| crystal | system | functional | remark | mean Cl-Si ICOHP for added Cl bonded to 1 Si [eV] | ⟨ICOBI⟩(Cl–Si), added Cl, CN_Si = 1 |
|---|---|---|---|---|---|
| Si(111), with one H on each top Si atom, after adsorbing 0.9 HCl per nm² | 1.15 nm² cell | r²SCAN+rVV10 | a rebuilt layer, which a real surface needn't reach; from a provisional projection | -6.74 | 0.85 |
| NH2/NH-bearing a-Si3N4 + 1.7 HCl(ads)/nm² in a rearranged geometry | 1.16 nm² cell | r²SCAN+rVV10 | a rebuilt layer, which a real surface needn't reach; from a provisional projection; one patch of a glass that a learned potential made | -7.37 | 0.83 |
| Si0.5Ge0.5(100)-(2×1) with one H per dimer atom, at an adsorbed HCl amount of 2.4 nm⁻² | 1.23 nm² cell | r²SCAN+rVV10 | a rebuilt layer, which a real surface needn't reach; from a provisional projection; one random arrangement of the alloy | -7.25 | 0.89 |
| 4H-SiC(0001), with one H on each top Si atom, after adsorbing 2.0 HCl per nm² | 0.98 nm² cell | r²SCAN+rVV10 | a rebuilt layer, which a real surface needn't reach; from a provisional projection; on the hexagonally stacked one of this polytype's two terraces | -7.37 | 0.86 |